Compound & Symmetry & Theory & Remark & Result \\
\hline
PdNi3 & C2/m & r2SCAN & - & Poisson's ratio (Voigt–Reuss–Hill average) 0.304; polycrystalline P-wave velocity 5.573 km/s; transverse wave speed cT in a polycrystalline solid 2.959 km/s; Debye temperature from elastic wave velocities 431.6 K \\
Be3HgTe4 & P-43m & PBEsol & - & Poisson's ratio (Voigt–Reuss–Hill average) 0.281; polycrystalline P-wave velocity 3.889 km/s; transverse wave speed cT in a polycrystalline solid 2.147 km/s; Debye temperature from elastic wave velocities 243.9 K \\
Ba6TiO8 & Fm-3m & rigid-ion Morse (force field) & - & Poisson's ratio (Voigt–Reuss–Hill average) 0.259; polycrystalline P-wave velocity 4.427 km/s; transverse wave speed cT in a polycrystalline solid 2.525 km/s; Debye temperature from elastic wave velocities 305.1 K \\
Fe5Ge3 & Im-3m & PBEsol & - & Poisson's ratio (Voigt–Reuss–Hill average) 0.319; polycrystalline P-wave velocity 6.228 km/s; transverse wave speed cT in a polycrystalline solid 3.209 km/s; Debye temperature from elastic wave velocities 477.6 K \\
Ca3PBr3 & Pm-3m & r2SCAN & - & Poisson's ratio (Voigt–Reuss–Hill average) 0.226; polycrystalline P-wave velocity 4.862 km/s; transverse wave speed cT in a polycrystalline solid 2.892 km/s; Debye temperature from elastic wave velocities 310.5 K \\
Co3IrAl2Ga2 & Pmmm & r2SCAN & - & Poisson's ratio (Voigt–Reuss–Hill average) 0.340; polycrystalline P-wave velocity 5.430 km/s; transverse wave speed cT in a polycrystalline solid 2.671 km/s; Debye temperature from elastic wave velocities 388.8 K \\
cubic K2IrBr6 & - & PBEsol & - & Poisson's ratio (Voigt–Reuss–Hill average) 0.360 \\
Rb2NaCuF6 & Fm-3m & PBEsol & - & Poisson's ratio (Voigt–Reuss–Hill average) 0.271; polycrystalline P-wave velocity 4.321 km/s; transverse wave speed cT in a polycrystalline solid 2.421 km/s; Debye temperature from elastic wave velocities 327.1 K \\
Sc3SiC & Pm-3m & LDA & - & Poisson's ratio (Voigt–Reuss–Hill average) 0.189 \\
Cu3AsSe4 & P-43m & HSE06 & - & Poisson's ratio (Voigt–Reuss–Hill average) 0.323 \\
CaHfIrGa & F-43m & PBEsol & - & Poisson's ratio (Voigt–Reuss–Hill average) 0.310; polycrystalline P-wave velocity 4.292 km/s; transverse wave speed cT in a polycrystalline solid 2.252 km/s; Debye temperature from elastic wave velocities 290.0 K \\
Sc2Ir6B & Fm-3m & r2SCAN & - & Poisson's ratio (Voigt–Reuss–Hill average) 0.271; polycrystalline P-wave velocity 5.343 km/s; transverse wave speed cT in a polycrystalline solid 2.995 km/s; Debye temperature from elastic wave velocities 409.1 K \\
AuBiTe & P213 & PBEsol & - & Poisson's ratio (Voigt–Reuss–Hill average) 0.409; polycrystalline P-wave velocity 2.881 km/s; transverse wave speed cT in a polycrystalline solid 1.132 km/s; Debye temperature from elastic wave velocities 127.1 K \\
BeHg3S4 & P-43m & SevenNet-0 (machine-learned potential) & - & Poisson's ratio (Voigt–Reuss–Hill average) 0.331; polycrystalline P-wave velocity 3.493 km/s; transverse wave speed cT in a polycrystalline solid 1.758 km/s; Debye temperature from elastic wave velocities 205.9 K \\
V6CoRh & Pm-3 & PBEsol & - & Poisson's ratio (Voigt–Reuss–Hill average) 0.287; polycrystalline P-wave velocity 7.097 km/s; transverse wave speed cT in a polycrystalline solid 3.877 km/s; Debye temperature from elastic wave velocities 552.6 K \\
BaCaMn4Bi4 & Pm & r2SCAN & not the ground state & Poisson's ratio (Voigt–Reuss–Hill average) 0.283; polycrystalline P-wave velocity 3.065 km/s; transverse wave speed cT in a polycrystalline solid 1.686 km/s; Debye temperature from elastic wave velocities 184.1 K \\
CaCuBi & F-43m & PBEsol & - & Poisson's ratio (Voigt–Reuss–Hill average) 0.242; polycrystalline P-wave velocity 3.708 km/s; transverse wave speed cT in a polycrystalline solid 2.164 km/s; Debye temperature from elastic wave velocities 248.7 K \\
Hf4FeZn & P4/mmm & r2SCAN & - & Poisson's ratio (Voigt–Reuss–Hill average) 0.284; polycrystalline P-wave velocity 4.163 km/s; transverse wave speed cT in a polycrystalline solid 2.288 km/s; Debye temperature from elastic wave velocities 287.4 K \\
L12 TaIr3 & - & PBEsol & - & Poisson's ratio (Voigt–Reuss–Hill average) 0.236; polycrystalline P-wave velocity 5.573 km/s; transverse wave speed cT in a polycrystalline solid 3.276 km/s; Debye temperature from elastic wave velocities 441.6 K \\
FeCoNi2Pt4 & I4/mmm & PBEsol & - & Poisson's ratio (Voigt–Reuss–Hill average) 0.303; polycrystalline P-wave velocity 4.978 km/s; transverse wave speed cT in a polycrystalline solid 2.644 km/s; Debye temperature from elastic wave velocities 373.6 K \\
Cr2Co5Ni & I4/mmm & PBEsol & doubtful & Poisson's ratio (Voigt–Reuss–Hill average) 0.218; polycrystalline P-wave velocity 6.953 km/s; transverse wave speed cT in a polycrystalline solid 4.173 km/s; Debye temperature from elastic wave velocities 630.3 K \\
IrRhZnIn & P-43m & PBEsol & - & Poisson's ratio (Voigt–Reuss–Hill average) 0.320; polycrystalline P-wave velocity 4.848 km/s; transverse wave speed cT in a polycrystalline solid 2.492 km/s; Debye temperature from elastic wave velocities 338.4 K \\
Sr2UCoO6 & Fm-3m & MACE-MPA-0 (machine-learned potential) & - & Poisson's ratio (Voigt–Reuss–Hill average) 0.366; polycrystalline P-wave velocity 4.761 km/s; transverse wave speed cT in a polycrystalline solid 2.188 km/s; Debye temperature from elastic wave velocities 302.0 K \\
SrGeS3 & Pm-3m & r2SCAN & - & Poisson's ratio (Voigt–Reuss–Hill average) 0.280; polycrystalline P-wave velocity 5.413 km/s; transverse wave speed cT in a polycrystalline solid 2.992 km/s; Debye temperature from elastic wave velocities 354.7 K \\
Ba3Pt4Sn4 & I-43m & HSE06 & - & Poisson's ratio (Voigt–Reuss–Hill average) 0.432 \\
PbGeO3 & Pm-3m & vdW-DF3-opt2 & - & Poisson's ratio (Voigt–Reuss–Hill average) 0.238; polycrystalline P-wave velocity 5.758 km/s; transverse wave speed cT in a polycrystalline solid 3.377 km/s; Debye temperature from elastic wave velocities 492.9 K \\
ScMoCr4 & F-43m & HSE06 & - & Poisson's ratio (Voigt–Reuss–Hill average) 0.363 \\
Ti4CuNiAl6 & P-3m1 & PBEsol & - & Poisson's ratio (Voigt–Reuss–Hill average) 0.207; polycrystalline P-wave velocity 7.575 km/s; transverse wave speed cT in a polycrystalline solid 4.603 km/s; Debye temperature from elastic wave velocities 617.9 K \\
SbTeSe & P-1 & PBEsol & - & Poisson's ratio (Voigt–Reuss–Hill average) 0.284; polycrystalline P-wave velocity 2.470 km/s; transverse wave speed cT in a polycrystalline solid 1.356 km/s; Debye temperature from elastic wave velocities 146.9 K \\
Lu4C3 & I-43d & r2SCAN & - & Poisson's ratio (Voigt–Reuss–Hill average) 0.311; polycrystalline P-wave velocity 3.760 km/s; transverse wave speed cT in a polycrystalline solid 1.968 km/s; Debye temperature from elastic wave velocities 262.1 K \\
SrAlO3 & Pm-3m & r2SCAN & - & Poisson's ratio (Voigt–Reuss–Hill average) 0.288; polycrystalline P-wave velocity 7.537 km/s; transverse wave speed cT in a polycrystalline solid 4.115 km/s; Debye temperature from elastic wave velocities 615.3 K \\
Ni6In2C & Fm-3m & PBEsol & - & Poisson's ratio (Voigt–Reuss–Hill average) 0.363; polycrystalline P-wave velocity 5.261 km/s; transverse wave speed cT in a polycrystalline solid 2.436 km/s; Debye temperature from elastic wave velocities 360.1 K \\